formula, space group, case, method, density of states within about 0.4 eV of the Fermi energy [states/eV per atom]
NbSiC2, #6, "Ta_Nb center (site 1 of 5), 20% Ta", DFT-PBEsol, 0.315